Computed values

compound  system  theory  remark  ¹⁷O quadrupolar coupling constant C_Q [MHz]
low-density amorphous InGaZnO₄ (4.75 g/cm³)  O atom (bonded to 3 In and 1 Zn; 3.17 Å from the defect) at an O vacancy holding one H (charge +1; as H on metal; the missing O was bonded to 3 In; nearest metals In at 2.0 Å, In at 2.2 Å, In at 2.3 Å, Ga at 3.2 Å and Zn at 3.6 Å)  LAK on r2SCAN geometries  such values missed their lab check; a learned potential made the glass  2.54